Computed values

With r2SCAN meta-GGA, we obtain for Sr2PbSi2 (Cmmm) a density ρ of 5.21 g/cm^3, an energy relative to the most stable decomposition products of 19 meV atom⁻¹, a cohesive energy of 3.67 eV/atom and a N(EF) of 0.31 per eV per atom.

With isotropic Eliashberg theory in PBEsol, we obtain for Pd3Cd (I4/mmm) a superconducting Tc within the isotropic approximation to Eliashberg theory of 0.0 K.

Calculations on Nb3GeH (P4_2/mmc) with r2SCAN meta-GGA yield a net spin moment of 0.00 μB per atom.

With r2SCAN meta-GGA, we obtain for Li3NbO4 (P-43m) a heat of formation of -2.58 eV/atom.

Calculations on NbMo2N (P4/nmm) with r2SCAN meta-GGA yield a heat of formation of -0.67 eV/atom.

Calculations on LiSc2O3 (Immm) with r2SCAN meta-GGA yield an energy relative to the most stable decomposition products of 37 meV atom⁻¹ and a N(EF) of 0.26 per eV per atom.

Calculations on LiPaN2 (R-3m) with rev-vdW-DF2 yield a heat of formation of -1.38 eV/atom.

With r2SCAN meta-GGA, we obtain for Li2TiWO6 (R3) a net spin moment of 0.00 μB per atom.

With r2SCAN meta-GGA, we obtain for Ni3PS4 (I-42m) (spin polarisation off) a density ρ of 4.42 g/cm^3, a cohesive energy of 3.95 eV/atom and a N(EF) of 0.661 per eV per atom.

With r2SCAN meta-GGA, we obtain for Al2SnS4 (I422) a density ρ of 3.15 g/cm^3, an energy relative to the most stable decomposition products of 58 meV atom⁻¹ and a cohesive energy of 4.17 eV/atom.

With r2SCAN meta-GGA, we obtain for Hf2BeSiTe (P-6m2) a ρ(300 K) for 8 nm × 8 nm wire from r2SCAN of 51.2 μΩ cm.

With r2SCAN+rVV10, we obtain for CsTlF3 (Fm-3m) a modulus of elasticity in shear of 13.3 GPa and an elastic modulus of 36 GPa.

With r2SCAN meta-GGA, we obtain for Au2ZrAl (Fm-3m) a density ρ of 11.78 g/cm^3, an energy relative to the most stable decomposition products of 39 meV atom⁻¹, a cohesive energy of 4.61 eV/atom and a N(EF) of 0.30 per eV per atom.

Calculations on Hf4RuPd (P4/mmm) with PBEsol with the coupling to phonons yield a linear specific heat coefficient of 15.81 mJ/(mol K²).

With HSE06 hybrid DFT, we obtain for SrCaZnBiAs (Cmc21) a calculated band gap Eg of 0.54 eV.

With GGA-PBE, we obtain for Cs2PbSe2 (C2/c) a density ρ of 4.65 g/cm^3, an energy relative to the most stable decomposition products of -34 meV atom⁻¹ and a cohesive energy of 2.83 eV/atom.

Calculations on NO2ClF2 (P-1) with HSE06 hybrid DFT yield a calculated lowest direct bandgap of 4.35 eV.

Calculations on LaCo2SiB (I4mm) with PBEsol with the coupling to phonons yield a linear specific heat coefficient of 7.02 mJ/(mol K²).

With r2SCAN meta-GGA, we obtain for Sr2Pd2Ag (Immm) a density ρ of 6.75 g/cm^3, an energy relative to the most stable decomposition products of -21 meV atom⁻¹, a cohesive energy of 3.48 eV/atom and a N(EF) of 0.30 per eV per atom.

Calculations on Mg2InTe2I3 (P3m1) with r2SCAN+rVV10 yield an electron band mass of 0.50 m_0.

With r2SCAN+rVV10, we obtain for Ba3PbS4 (Pm-3m) a net spin moment of 0.00 μB per atom.

With r2SCAN meta-GGA, we obtain for ScHfReC3 (P-6m2) a heat of formation of -0.54 eV/atom.

With r2SCAN+rVV10, we obtain for BiOAt (Pnma) a density ρ of 8.85 g/cm^3 and an energy relative to the most stable decomposition products of 95 meV atom⁻¹.

With r2SCAN meta-GGA, we obtain for KGeP (P6_3mc) a heat of formation of -0.38 eV/atom.